1. copper metastannate (CuSnO₃) (space group P2₁, No. 4): r²SCAN+rVV10 formation enthalpy -1.46 eV atom⁻¹
2. BiTi₂O₆ (space group P6̄2m, No. 189): r²SCAN+rVV10 formation enthalpy -2.38 eV atom⁻¹
3. Li₂Ti₂NbN₅ (space group C2/c, No. 15), treated as non-magnetic: r2SCAN formation enthalpy -1.40 eV atom⁻¹
4. Na₃In₂ (space group I2₁3, No. 199): r2SCAN formation enthalpy -0.08 eV atom⁻¹